[transition-state theory on r2SCAN+rVV10 (no better than guessing on published processes)] bare molybdenum(110) versus amorphous SiO2, OH coverage 4.1 nm⁻², initial uptake of bis(ethylbenzene)molybdenum after the inhibitor butanal (100 Pa; a full layer wherever it stays), p_precursor = 10 Pa (remark: this method missed its lab check on sticking probabilities; first steps on ideal surfaces, not a film's selectivity; one patch of a glass that a learned potential made; the limits are for a further step that takes 1 s or no time; the slab has a lower form; this approach missed its lab check on selectivity; uptake on Mo(110) may be too high; uptake on SiO2 is rough): lower bound on the orders of magnitude by which uptake is faster on Mo(110) than on SiO2 at 150 °C = -25.1, lower bound on the orders of magnitude by which uptake is faster on Mo(110) than on SiO2 at 250 °C = -20.4, lower bound on the orders of magnitude by which uptake is faster on Mo(110) than on SiO2 at 350 °C = -17.1, upper bound on log10 of the uptake-rate ratio, Mo(110) to SiO2, at 150 °C = -23.6, upper bound on log10 of the uptake-rate ratio, Mo(110) to SiO2, at 250 °C = -16.5, upper bound on log10 of the uptake-rate ratio, Mo(110) to SiO2, at 350 °C = -11.7